DFT results

We ran DFT-r2SCAN on Ga6AlInAs7Sb [No. 8] (-1% [001] uniaxial strain) and found that its distance from Sb to its farthest first-shell neighbor is 2.737 Å and its average Poisson strain is 0.230 %.

We ran DFT-r2SCAN on Sc4P2SbAsO16 [Immm] (+2.4% uniaxial strain along [010]) and found that its distance from Sb to its farthest first-shell neighbor is 2.050 Å and its average Poisson strain is -0.173 %.

We ran DFT-PBEsol on AuSn4InSb4 [No. 3] (-1% [001] uniaxial strain) and found that its distance from Sb to its farthest first-shell neighbor is 3.610 Å.

When Bi3SbSeTe5 [No. 6] ((001) in-plane biaxial strain of +0.5%) is calculated with HSE06+D3, the distance from Sb to its farthest first-shell neighbor is 3.177 Å and the out-of-plane strain ε⊥ for the (001) orientation is -0.469 %.

We ran DFT-r2SCAN on In4GaSb2As3 [No. 8] ((100) in-plane biaxial strain of -1%) and found that its distance from Sb to its farthest first-shell neighbor is 2.822 Å and its out-of-plane strain ε⊥ for the (100) orientation is 0.683 %.

When SbAlCl6 [No. 12] ((010) in-plane biaxial strain of -1%) is calculated with HSE06+D3, the distance from Sb to its farthest first-shell neighbor is 2.317 Å and the out-of-plane strain ε⊥ for the (010) orientation is 1.446 %.

When In6PBi2Sb3 [No. 8] (+3% [001] uniaxial strain) is calculated with DFT-r2SCAN, the distance from Sb to its farthest first-shell neighbor is 2.962 Å and the average Poisson strain is -0.837 %.

When Sb2S7 [No. 2] ((001) in-plane biaxial strain of -2%) is calculated with r²SCAN+D3(BJ), the distance from Sb to its farthest first-shell neighbor is 2.582 Å.

When NaSbV4O12 [No. 2] ((001) in-plane biaxial strain of +2%) is calculated with DFT-PBEsol, the distance from Sb to its farthest first-shell neighbor is 2.297 Å and the out-of-plane strain ε⊥ for the (001) orientation is -0.719 %.

When chalcostibite copper antimony disulphide (-2.4% [010] uniaxial strain) is calculated with DFT-HSE06, the distance from Sb to its farthest first-shell neighbor is 2.552 Å and the average Poisson strain is 0.633 %.

We ran r²SCAN+rVV10 on GeBiSbTe4 [Cm] (-1.2% biaxial strain in the (100) plane) and found that its distance from Sb to its farthest first-shell neighbor is 3.215 Å and its out-of-plane strain ε⊥ for the (100) orientation is 0.968 %.

We ran DFT-r2SCAN on La4PSbAs2 [No. 65] and found that its distance from Sb to its farthest first-shell neighbor is 3.211 Å.

When Ba3Cu4Sb4 [No. 12] (2 GPa) is calculated with DFT-r2SCAN, the distance from Sb to its farthest first-shell neighbor is 2.774 Å and the volumetric change is -3.594 %.